Computed values

| Compound | Space group | Method | Atomic volume [Å³ per atom] |
|---|---|---|---|
| SnNaAsSe₃ | P2₁/m | r²SCAN+rVV10 | 25 |
| UPb₂Na₃S₆ | C2/m | r²SCAN | 24 |